Compound & System & Functional & Remark & Result \\
\hline
amorphous phase of In-Ga-Zn-O with 3:1:2 cation stoichiometry & O atom (bonded to 1 In and 3 Zn; 3.81 Å from the defect) at an O vacancy (charge 0; the missing O was bonded to 1 In, 1 Ga and 2 Zn; nearest metals Ga at 1.7 Å, Zn at 1.8 Å, Zn at 1.9 Å, In at 2.6 Å and Ga at 3.3 Å) & r²SCAN & such values missed their lab check; a learned potential made the glass & quadrupole coupling C_Q of ¹⁷O 2.07 MHz; field-gradient asymmetry η 0.75 \\
single-atom Mo on a suspended graphene monolayer with a 21.8° misorientation tilt grain boundary built from pentagons and heptagons & - & RPBE on r2SCAN+rVV10 geometries & not checked against measurements; assumes that the spin changes freely & barrier to pass through the sheet from where it lands 3.66 eV \\
amorphous phase of In-Ga-Zn-O with 2:3:1 cation stoichiometry & In atom (bonded to 6 O; 3.51 Å from the defect) at an O vacancy (charge 0; the missing O was bonded to 1 In and 2 Ga; nearest metals In at 1.4 Å, Ga at 2.0 Å, Ga at 2.5 Å, Zn at 3.5 Å and Ga at 3.5 Å) & r²SCAN & such values missed their lab check, which had only other elements; a learned potential made the glass & quadrupole coupling C_Q of ¹¹⁵In 117 MHz; field-gradient asymmetry η 0.87 \\
the gas-phase ion-pair formation e⁻ + BH2(NMe3) → BH2⁻ + NMe3⁺ + e⁻ & - & CCSD(T)//ωB97X-D3(BJ) & not checked against measurements; a ground state's spin is unsure & thermochemical threshold energy at 0 K 9.28 eV \\
gaseous HfH & name: hafnium monohydride & ωB97M-V//ωB97X-D3(BJ) & spin-contaminated & change in the cation's energy on relaxing from the neutral's geometry -0.06 eV \\
the aqueous cleavage of the Ge-H bond of GeF3-H by HF & 3 further explicit waters, etchant at 1 mol/L, associative path & r2SCAN-D4/SMD//B3LYP-D4 & this method missed its lab check; ωB97M-V's barriers for Ge and SiGe are far above those from measured etch rates & Gibbs energy barrier at 25 °C (largest rise from the reactants or any minimum reached first) 68.5 kJ/mol; log10 of the Eyring rate per bond in s⁻¹ (25 °C, 1 mol/L of etchant) 0.8 \\
*CNH$_2$ → *CNH + *H on the Al/Rh-terminated RhAl(110) facet & - & RPBE//rev-vdW-DF2 & not checked against measurements & reaction energy (each species adsorbed separately) -0.14 eV \\
gas-phase dissociation IrMe(CO)3⁻ → Ir(CO)3 + CH3⁻ & - & ωB97M-V//ωB97X-D3(BJ) & not checked against measurements & dissociation energy at 0 K 3.99 eV \\